Simulation summary

the gas-phase ion-pair formation e⁻ + TeMe(NiPr2) → TeMe⁻ + NiPr2⁺ (rearranged) + e⁻ was studied in B2GP-PLYP-D3(BJ)//ωB97X-D3(BJ) (remark: not checked against measurements), where its E$_{th}$ (thermochemical, 0 K) equals 4.71 eV.
the gas-phase dissociative ionization e⁻ + MnCp(CO)(PF3) → MnCp(PF3)⁺ + CO + 2 e⁻ was studied in B2GP-PLYP-D3(BJ)//ωB97X-D3(BJ) (remark: not checked against measurements; a ground state's spin is unsure; spin-contaminated), where its E$_{th}$ (thermochemical, 0 K) equals 7.53 eV.
Within r2SCAN-D4//ωB97X-D3(BJ), the gas-phase dissociative ionization e⁻ + Ti(NMe2)(OH)3 → Ti(OH)3 + NMe2⁺ (rearranged) + 2 e⁻ (remark: not checked against measurements) is found to have an E$_{th}$ (thermochemical, 0 K) of 9.08 eV.
Within PBE0-D3(BJ)//ωB97X-D3(BJ), the gas-phase dissociative ionization e⁻ + Ta(CH2SiMe3)Cl4 → Ta(CH2SiMe3)Cl3⁺ + Cl + 2 e⁻ (remark: not checked against measurements) is found to have an E$_{th}$ (thermochemical, 0 K) of 10.27 eV.
the gas-phase dissociative ionization e⁻ + WCl5(OtBu) → WCl4(OtBu)⁺ + Cl + 2 e⁻ was studied in ωB97M-V//ωB97X-D3(BJ) (remark: not checked against measurements), where its E$_{th}$ (thermochemical, 0 K) equals 10.04 eV.
Within r2SCAN-D4//ωB97X-D3(BJ), the gas-phase dissociative electron attachment e⁻ + ScCl3(PMe3) → ScCl2(PMe3) + Cl⁻ (remark: not checked against measurements) is found to have an E$_{th}$ (thermochemical, 0 K) of 1.92 eV.
Within r2SCAN-D4//ωB97X-D3(BJ), the gas-phase dissociative ionization e⁻ + Ru(vtms)(CO)3 → Ru(CO)3 + SiMe3(vinyl)⁺ + 2 e⁻ (vtms: vinyltrimethylsilane) (remark: not checked against measurements) is found to have an E$_{th}$ (thermochemical, 0 K) of 10.54 eV.
the gas-phase dissociative electron attachment e⁻ + MnEt(CO)5 → Mn(CO)5 + C2H5⁻ was studied in B2GP-PLYP-D3(BJ)//ωB97X-D3(BJ) (remark: not checked against measurements), where its E$_{th}$ (thermochemical, 0 K) equals 1.87 eV.
Within CCSD(T)//ωB97X-D3(BJ), gas-phase negative ion formation via e⁻ + TaCl$_{4}$(OH) → TaCl$_{3}$(OH) + Cl⁻ (remark: not checked against measurements) is found to have an E$_{th}$ (thermochemical, 0 K) of 0.29 eV.
the gas-phase dissociative electron attachment e⁻ + HfCpBr2 → HfBr2 + Cp⁻ was studied in CCSD(T)//ωB97X-D3(BJ) (remark: not checked against measurements), where its E$_{th}$ (thermochemical, 0 K) equals 2.89 eV.
the gas-phase dissociative electron attachment e⁻ + La(NH2)(OEt)2 → La(OEt)2 + NH2⁻ was studied in ωB97M-V//ωB97X-D3(BJ) (remark: not checked against measurements), where its E$_{th}$ (thermochemical, 0 K) equals 3.27 eV.
the gas-phase ion-pair formation e⁻ + MgCp2(OH2) → MgCp(OH2)⁺ + Cp⁻ + e⁻ was studied in r2SCAN-D4//ωB97X-D3(BJ) (remark: not checked against measurements), where its E$_{th}$ (thermochemical, 0 K) equals 6.61 eV.